Simulation summary

1. charge-compensated Gd/Si co-doped polar orthorhombic ZrO2 (Pca2_1) with Gd on 6.25% and Si on 3.12% of cation sites and vacancies on 1.56% of O sites, no applied stress, random alloy modelled by one Zr29Gd2SiO63 SQS, single-domain, axis convention: 1 the longest axis, 3 parallel to P on the fluorite-referenced branch: HSE06 (remark: not checked against measurements) 31 component of the piezoelectric strain tensor d -0.9 pm/V, 32 component of the piezoelectric strain tensor d -2.2 pm/V, 15 component of the piezoelectric strain tensor d 1.8 pm/V, 24 component of the piezoelectric strain tensor d 12.3 pm/V